| crystal | symmetry | theory | result |
|---|---|---|---|
| C14 ScFe2 | P63/mmc | AM05 | spin magnetic moment of Sc 0.27 μB; spin magnetic moment of Fe 1.46 μB |
| ScCo2 | Fd-3m | r2SCAN+D3 | spin magnetic moment of Sc 0.42 μB; spin magnetic moment of Co 1.50 μB |